Simulation summary

With DFT (r2SCAN), we obtain for Ag1 Ga3 Sc2 [#25] (under 12 GPa) a DOS near EF (about ±0.2 eV) of 0.488 states/eV per atom.